DFT results

| compound | space group | case | method | non-dissociative H2 adsorption energy with the RPBE functional [eV] |
|---|---|---|---|---|
| ZrZnGa2 | P4/mmm | (111) surface | RPBE | -0.27 |
| hexagonal Mo1 Ni1 P2(0001) surface | P63/mmc | - | RPBE | -0.53 |
| tetragonal Mn1 Si2(101) surface | P4/mmm | - | RPBE | -0.18 |
| orthorhombic Ge5 Y3(031) surface | Fdd2 | - | RPBE | -0.08 |
| orthorhombic In2W3O12(100) surface | - | - | RPBE | -0.06 |
| rhombohedral Fe3 Mn1 Si4(10-11) surface | R3 | - | RPBE | -0.20 |
| Nb2Fe3Ir | P63/mmc | (10-10) surface | RPBE | -0.18 |
| tetragonal spinel CuRh2O4(101) surface | - | - | RPBE | -0.65 |